DFT results

GW (G₀W₀@r²SCAN) predicts that ZnCoF₆ in R-3 has a calculated least direct gap of 2.75 eV, a calculated band gap with spin-orbit coupling of 2.64 eV, a quasiparticle weight at valence top of 0.65 and a quasiparticle weight at conduction bottom of 0.63.